ordered Cd₀.₇₅Mg₀.₂₅S₀.₅Se₀.₅ in Cmmm was studied in M06, where its calculated direct band gap equals 1.142 eV. Within EV93, Cs1 Na1 O4 Zn3 in Cm is found to have a calculated direct band gap of 1.852 eV. Within r²SCAN, Ca2 O5 Sc2 in P4/mmm is found to have a calculated direct band gap of 2.766 eV. Within rev-vdW-DF2, Cl1 F4 N1 O1 in I4cm (at 1 GPa) is found to have a calculated direct band gap of 1.973 eV.